Computed values

| formula | system | theory | remark | activation barrier (from the adsorbed state) [eV] | transition-state energy (relative to the separated reactants) [eV] | reverse barrier (from the adsorbed products) [eV] |
|---|---|---|---|---|---|---|
| α-cristobalite SiO2(101) with 4.9 single silanols per nm² | etch step (*NH)2(*O)SiF + HF(g) + H2O(g) → (*NH)2SiF2 + *OH + H2O(g) (HF breaking the Si-O back bond, with H2O as the proton's relay; NH in place of two of the site's O neighbours), 1.63 nm² cell | RPBE//r2SCAN+rVV10 | r2SCAN+rVV10 missed its lab check on barriers; a lower path may exist | 2.36 | 1.67 | 1.82 |